Simulation summary

r²SCAN-D4/SMD//B3LYP-D4 gives the aqueous cleavage of the Si-N bond of Si(NH2)2(OH)-NHSiH3 (a cluster model of silicon nitride) by H3PO4 (1 further explicit water, etchant at 1 mol/L, associative path) (remark: this method missed its lab check; the change with temperature is unreliable; probably overstates the barrier, as another protonated group would leave first; ωB97M-V's Si-N barriers are far below those from measured etch rates) a log10 of the Eyring rate per bond in s⁻¹ (80 °C, 1 mol/L of etchant) of 7.9 and a log10 of the Eyring rate per bond in s⁻¹ (160 °C, 1 mol/L of etchant) of 8.7. r²SCAN-D4/SMD//B3LYP-D4 predicts that the aqueous cleavage of the Si-O bond of Si(OH)3-OSi(OH)2F (a cluster model of SiO2) by acid hydrolysis with H3O⁺ (3 further explicit waters, etchant at 1 mol/L, associative path) (remark: this method missed its lab check; the change with temperature is unreliable; a structure keeps a stray imaginary mode; probably too high, as the hydronium must stay beside the bond) has a log10 of the Eyring rate per bond in s⁻¹ (80 °C, 1 mol/L of etchant) of -1.0 and a log10 of the Eyring rate per bond in s⁻¹ (160 °C, 1 mol/L of etchant) of -0.5.